DFT results

Calculations on an In atom (neighbours O at 2.08, 2.12, 2.18, 2.30, 2.31 and 2.36 Å; nearest metal Ga at 3.01 Å; 2.6 Å from the defect) at interstitial H (charge +1; as a hydroxyl; nearest metals In at 2.6 Å, In at 2.8 Å, Ga at 2.8 Å, In at 2.9 Å and Ga at 3.1 Å) in amorphous mixed oxide of indium, gallium and zinc in the atomic proportions 2:1:1 with HSE06 on r²SCAN geometries (remark: such values missed their lab check, which had only other elements; a learned potential made the glass) yield a ¹¹⁵In NMR quadrupolar coupling parameter C_Q of 173 MHz and an EFG asymmetry parameter η of 0.41.
Calculations on an In atom (bonded to 5 O at 2.06 to 2.21 Å) in amorphous mixed oxide of indium, gallium and zinc in the atomic proportions 2:2:1 (defect-free, melt-quenched sample 6) with LAK on r²SCAN geometries (remark: such values missed their lab check, which had only other elements; a learned potential made the glass; the sign means little, as η is near 1) yield a ¹¹⁵In NMR quadrupolar coupling parameter C_Q of -205 MHz.